Calculated properties

When Pt_3 on clean RuO2(110) (lowest form found, unreacted with the surface) is calculated with r²SCAN+rVV10 (remark: this method missed its lab check; the slab's magnetism may be an artefact), the energy gain per atom on clustering of isolated adatoms (positive if clustering is favourable) is 0.94 eV, the E_(N−1) + E1 − EN (adsorbed clusters and isolated adatom) is 1.56 eV, the energy per atom relative to the bulk metal is 1.71 eV and the cluster binding energy per atom with respect to atoms in vacuum (> 0 if bound) is 4.40 eV.